Formula, Space group, Theory, "Resistivity × MFP, worst axis [×10⁻¹⁶ Ω m²]"
YbGa2Ge3, "Cmc21, no. 36", r2SCAN, 193
Sc7GeS5, "Cmcm, no. 63", r2SCAN, 34.1
Ni2IrPt, "R-3m, no. 166", r2SCAN, 13.9
Cu8Zn2Ga, C2/m, r2SCAN, 8.75